Simulation summary

Compound  Symmetry  Case  Functional  Remark  Result
MnFe₆Pd  Pmm2, No. 25  -  PET-OMat-S (machine-learned potential)  without LO-TO splitting  highest zone-center phonon frequency 290 cm-1
ZnIn₃AsTe₄  P1, No. 1  P1 ordered phase, 39% dissimilar pairs  PET-OMat-S (machine-learned potential)  -  volume 34.0 Å³/atom
Zn3Se2Te  I-4m2  -  DFT (r2SCAN)  -  volume 24.6 Å³/atom
Sn2Si3  Imma  -  GFN1-xTB (tight binding)  -  volume 25.8 Å³/atom
SnZrBr₆  C2/m, No. 12  -  SCAN  doubtful  hole mass (harmonic mean over directions) 0.431 m_e
La₅P₄Sb  C2/m, No. 12  ε_biax = +1% in the (001) plane  vdW-DF-cx  doubtful: the average over energy may be far from the value at the Fermi level itself, and can even change the other way  density of states within about 0.2 eV of the Fermi level 0.161 states/eV per atom
Sc3CoAg2  P4/mmm  -  TM  -  density of states within about 0.2 eV of the Fermi level 0.735 states/eV per atom; spin polarisation near the Fermi level 6.81 %; largest spin moment on one atom 0.944 μB
Nb₄W₅  I4/mmm, No. 139  uniaxial [110] strain of +3.6%  vdW-DF2  -  density of states within about 0.2 eV of the Fermi level 0.575 states/eV per atom